Calculated properties

1. (100) surface of molybdenum, initially bare, with 7.6 nitrogen atoms added per square nanometer, recoil ejection of N from the surface, kick along the outward normal to the N atom, which has 4 N-Mo bonds to the surface and lies 0.03 Å below the highest atom, 0.79 nm² cell at 0 K: r2SCAN mean length of its N-Mo bonds to the surface (before the kick) 2.12 Å, Bader charge of the kicked N (before the kick) -1.29 e, mean Bader charge of the Mo bonded to it (before the kick) 0.64 e